[HSE06] orthorhombic La2Cu2Ga (100) surface (Immm), 8.6 Å thick film (remark: doubtful: it includes the strain energy of another functional's geometry): E_surf = 0.96 J/m^2
[PBEsol] HfZrBiSb, film, in (11-20) orientation,, thickness of about 10 Å, with substitution of the outermost Bi by Sn: mean nearest-neighbour (NN) spacing = 2.815 angstrom, thickness between the outermost atoms = 8.792 angstrom, nearest-neighbor distance between a substituted site and the rest of the film = 2.859 angstrom
[PBEsol] Sr2MnS2F2 (P-4m2), In substituting for Mn, 1 in 4: substitution energy = 1.01 eV
[r2SCAN] trigonal GaAl5 (P-3m1), neutral gallium vacancy defect, supercell size: 24 atoms: electronic DOS in a window of about ±0.4 eV centered on the Fermi energy = 0.368 states/eV per atom
[HISS] cubic Mg3Ga (311) surface (Pm-3m), 11.7 Å thick film: electronic DOS in a window of about ±0.2 eV centered on the Fermi energy = 0.333 states/eV per atom
[PET-OMat-S (machine-learned potential)] tetragonal La2Pt3Al4Sn (P-4m2), neutral aluminum vacancy defect (site 3 of 3), pure-element reservoirs, 30-atom supercell: defect formation enthalpy ΔHf = 0.89 eV
[optPBE-vdW] monoclinic Pt2AgAuGa4 (Pm): electronic DOS in a window of about ±0.4 eV centered on the Fermi energy = 0.304 states/eV per atom, alloy formation enthalpy from the Pmc21 parent compounds PtAuGa2 and PtAgGa2 = -3.246 meV/atom
[WC] cubic PdNi4S8 (001) surface (F-43m), 4.7 Å thick film (remark: doubtful: the gap is so narrow that the bands may be crossed or inverted): theoretical band gap = 0.11 eV